First-principles data

Calculations on SnSi8C (R3m) (-2.4% [11-20] uniaxial strain) with r2SCAN yield an average DOS within approximately ±0.2 eV of the Fermi level of 0.109 states/eV per atom, an E(ε) − E(0) of 4.245 meV per atom and an applied uniaxial stress (σ > 0 for tension) of -3.122 GPa.
Calculations on C5H6N2O5 (P-1) (+2.4% biaxial strain in the (001) plane, other dimensions held) with HSE06+D3(BJ) yield a calculated energy band gap of 3.66 eV.